We ran MS1 on V_Pb× (next to 1 S, 2 Se and 3 Te) in Pb4SSeTe2 [P2/m] (32-atom cell, from the pure elements) (remark: doubtful: it includes the strain energy of another functional's geometry) and found that its formation energy is 2.13 eV.
When a neutral vacant La site (14-fold site) in Mg$_3$La$_4$ [P2/m] (28-atom cell, Mg-rich) is calculated with PET-OMAD-S (machine-learned potential), the formation energy is 0.66 eV.